Simulation summary

## bilayer of a-HfO₂ on top of a-In₃GaZn₂O₈, interstitial Ag (charge +1; 0.5 Å into the amorphous In3GaZn2O8 from the interface; nearest its centre are Ag at 0.0 Å, O at 2.2 Å and O at 2.2 Å) in a stack
PBEsol on HSE06 geometries results
remark: atoms' shifts narrowly missed their lab check; one small model of the interface; includes a wider rearrangement of the stack; atoms move off their sites
initial-state Zn 2p binding energy shift due to the defect, for a single atom 2.7 Å from the defect centre: 0.14 eV
initial-state O 1s binding energy shift due to the defect, for a single atom 2.9 Å from the defect centre: 0.52 eV
defect-induced ΔEB(O 1s) (initial state, one atom 3.1 Å from the defect center, lower of 2 distinct values there): -0.01 eV
defect-induced ΔEB(O 1s) (initial state, one atom 3.1 Å from the defect center, higher of 2 distinct values there): 0.10 eV
defect-induced ΔEB(Hf 4f) (initial state, one atom 3.1 Å from the defect center, lower of 2 distinct values there): 0.01 eV
defect-induced ΔEB(Hf 4f) (initial state, one atom 3.1 Å from the defect center, higher of 2 distinct values there): 0.18 eV

## bilayer of a-HfO₂ on top of a-InGaZn₄O₇, O vacancy with added 2 H (charge +4; 1.2 Å into the amorphous InGaZn4O7 from the interface; nearest its centre are O at 1.4 Å, H at 1.7 Å and Zn at 2.0 Å) in a stack
PBEsol on HSE06 geometries results
remark: atoms' shifts narrowly missed their lab check; one small model of the interface; includes a wider rearrangement of the stack; the passivant doesn't stay bonded at the defect
initial-state Zn 2p binding energy shift due to the defect, for a single atom 2.8 Å from the defect centre: 0.59 eV
initial-state O 1s binding energy shift due to the defect, for a single atom 2.9 Å from the defect centre: 1.00 eV
initial-state Ga 2p binding energy shift due to the defect, for a single atom 3.0 Å from the defect centre: 0.60 eV
initial-state Zn 2p binding energy shift due to the defect, for a single atom 3.2 Å from the defect centre: 0.65 eV
defect-induced ΔEB(O 1s) (initial state, one atom 3.3 Å from the defect center, lower of 2 distinct values there): 0.39 eV
defect-induced ΔEB(O 1s) (initial state, one atom 3.3 Å from the defect center, higher of 2 distinct values there): 0.69 eV

## amorphous HfO2 on amorphous InGaZnO4, O vacancy (charge +2; 6.5 Å into the amorphous InGaZnO4 from the interface; nearest its centre are Zn at 2.4 Å, In at 2.6 Å and Ga at 2.7 Å) in a stack
PBEsol on HSE06 geometries results
remark: atoms' shifts narrowly missed their lab check; one small model of the interface
initial-state Zn 2p binding energy shift due to the defect, for a single atom 2.4 Å from the defect centre: 1.12 eV
initial-state In 3d binding energy shift due to the defect, for a single atom 2.6 Å from the defect centre: 0.72 eV
initial-state Ga 2p binding energy shift due to the defect, for a single atom 2.7 Å from the defect centre: 0.43 eV
initial-state O 1s binding energy shift due to the defect, for a single atom 2.9 Å from the defect centre: 0.76 eV
initial-state O 1s binding energy shift due to the defect, for a single atom 3.0 Å from the defect centre: 0.19 eV
initial-state O 1s binding energy shift due to the defect, for a single atom 3.1 Å from the defect centre: 0.49 eV

## amorphous Al2O3 on amorphous InGa3Zn2O8, O vacancy with added Cl (charge +1; 0.8 Å into the amorphous InGa3Zn2O8 from the interface; nearest its centre are Cl at 0.0 Å, Zn at 2.4 Å and Al at 2.5 Å) in a stack
PBEsol on HSE06 geometries results
remark: atoms' shifts narrowly missed their lab check; one small model of the interface
initial-state Zn 2p binding energy shift due to the defect, for a single atom 2.4 Å from the defect centre: 0.77 eV
initial-state Al 2p binding energy shift due to the defect, for a single atom 2.5 Å from the defect centre: 0.65 eV
initial-state Ga 2p binding energy shift due to the defect, for a single atom 2.5 Å from the defect centre: 0.80 eV
initial-state O 1s binding energy shift due to the defect, for a single atom 2.8 Å from the defect centre: 0.57 eV
defect-induced ΔEB(O 1s) (initial state, one atom 2.9 Å from the defect center, lower of 2 distinct values there): 0.22 eV
defect-induced ΔEB(O 1s) (initial state, one atom 2.9 Å from the defect center, higher of 2 distinct values there): 0.44 eV